{"compound": "Mn3Cr5Fe3Si5", "space_group": "R3m, rhombohedral", "system": "under biaxial strain of +1.5% in the (0001) plane", "method": "PET-OMat-S (machine-learned potential)", "energy relative to the unstrained structure [meV per atom]": 5.443, "average in-plane stress (tensile positive) [GPa]": 4.973}
{"compound": "Sr3GeO5", "space_group": "P-43m", "method": "AM05", "electron effective mass [m0]": 0.40}
{"compound": "La4PbAsTe2", "space_group": "P2/m, monoclinic", "method": "MACE-MPA-0 (machine-learned potential)", "lowest Γ-point phonon frequency excluding acoustic modes (imaginary reported as negative) [cm^-1]": 53.83}
{"compound": "Ir3AgCu4", "space_group": "Cm, monoclinic", "method": "DFT-r2SCAN", "V/N [Å3/atom]": 13.5}
{"compound": "NbWC2", "space_group": "Pmm2, orthorhombic", "system": "[100] axis strained uniaxially by +2%", "method": "PET-OMAD-S (machine-learned potential)", "energy relative to the unstrained structure [meV per atom]": 7.804, "uniaxial tensile stress (negative in compression) [GPa]": 11.56}
{"compound": "CrAsSiO", "space_group": "Pmmn", "system": "spins up-down-up-down", "method": "DFT-PBEsol", "highest spin moment of any atom [μ_B]": 3.319, "relative energy (ferromagnetic start = 0) [meV per Cr atom]": -130.5}
{"compound": "Pt2Al3", "space_group": "P-3m1, trigonal", "system": "uniaxial strain ∥ [11-20]: +2%, transverse dimensions constant", "method": "LAK", "density of states within about 0.2 eV of the Fermi energy [states/eV per atom]": 0.166}
{"compound": "Fe7Pd", "space_group": "I4/mmm, tetragonal", "method": "SevenNet-0 (machine-learned potential)", "remark": "without LO-TO splitting", "highest-frequency Γ mode without LO–TO splitting [cm^-1]": 243}
{"compound": "Mo2RhNi", "space_group": "P4/mmm", "method": "r2SCAN+rVV10", "density of states within about 0.2 eV of the Fermi energy [states/eV per atom]": 0.839, "mean carrier speed at the Fermi energy [10⁵ m/s]": 4.078}
{"compound": "Hf8Mo", "space_group": "I4/mmm, tetragonal", "system": "keeping the Ta8Mo lattice", "method": "SevenNet-l3i5 (machine-learned potential)", "elastic modulus C44 [GPa]": 42.24, "Poisson's ratio νH in the Hill approximation": 0.440, "polycrystalline longitudinal elastic wave velocity vl [km/s]": 3.816, "shear sound speed (polycrystalline) [km/s]": 1.252, "Debye temperature (elastic) [K]": 161.8}
{"compound": "ZnSc2O", "space_group": "R-3m, rhombohedral", "method": "DFT-HSE06", "calculated Eg [eV]": 0.00}
{"compound": "HgBe6Te7", "space_group": "I-4m2, tetragonal", "method": "MACE-MPA-0 (machine-learned potential)", "elastic modulus C44 [GPa]": 39.71, "Poisson's ratio νH in the Hill approximation": 0.280, "polycrystalline longitudinal elastic wave velocity vl [km/s]": 4.297, "shear sound speed (polycrystalline) [km/s]": 2.375, "Debye temperature (elastic) [K]": 270.4}
{"compound": "MoCr5AlGa", "space_group": "Pmm2, orthorhombic", "system": "+2.4% biaxial strain parallel to (001), zero out-of-plane strain", "method": "GAM", "density of states within about 0.2 eV of the Fermi energy [states/eV per atom]": 0.702}
{"compound": "Sn5S2SeTe2", "space_group": "I4mm, tetragonal", "system": "keeping the Ge5S2SeTe2 lattice", "method": "DFT-HSE06", "calculated Eg [eV]": 0.00}
{"compound": "CsRbIn2Br4", "space_group": "C2, monoclinic", "system": "C2 configuration, 100% heteroatomic pairs", "method": "DFT-HSE06", "calculated Eg [eV]": 2.86}
{"compound": "Sb3Al2P4As", "space_group": "R3m, rhombohedral", "method": "LAK", "remark": "doubtful: it includes the strain energy of another functional's geometry", "formation energy [eV/atom]": -0.09}